First-principles data

formula & space group & functional & mean atomic volume [Å^3/atom] \\
\hline
tetragonal Na4OCl2 & No. 139 & DFT (PBEsol) & 19.8 \\